clean (100)-oriented TiN surface, WCl5 adsorbed on a full inhibitor layer of acetylacetone (enol) (bound by Hacac → C5H7O2* + ½ H2; 3.4 per nm²), 1.78 nm² cell
functional: transition-state theory on optB88-vdW//r²SCAN+rVV10
remark: not checked against measurements; each molecule is taken to wait as the bound ion; the adsorbed precursor is ionized, so this holds only at about one per cell; with estimated vibrations
Arrhenius Ea for molecular desorption at 400 °C: 1.50 eV
log10 of the rate constant for non-dissociative desorption in s⁻¹ at 250 °C: 2.5
log10 of the rate constant for non-dissociative desorption in s⁻¹ at 400 °C: 5.8
log10 of the rate constant for non-dissociative desorption in s⁻¹ at 550 °C: 7.8

dissociative electron attachment to gas-phase SiHCl2Br yielding Br⁻ and SiHCl2
functional: r²SCAN-D4//ωB97X-D3(BJ)
remark: not checked against measurements
thermodynamic threshold energy at 0 K: 0.56 eV